Simulation summary

compound  symmetry  system  functional  magnetic moment [μB per atom]
PtNi(11-20) slab  R-3m, #166  slab thickness = 9.4 Å  PBEsol  0.5
Cu3Au-type Pt3V(1 1 1) slab  -  slab thickness = 6.7 Å  PBEsol  0.2
FeNi3(1 0 0) slab  I4/mmm, #139  slab thickness = 7.1 Å  PBEsol  1.2
MnCo3  Pmmm  (110) surface, 6.1 Å film  PBE  2.1
AlMn2Y2Sb(0 1 0) slab  Amm2, #38  slab thickness = 5.9 Å  PBEsol  1.0
VMoO5  P4/n  sheet, 1 layer  r2SCAN+rVV10  0.1
MnZn4Se5  R3m  -  AM05  0.5
NiPd  R-3m, #166  -  PW91  0.5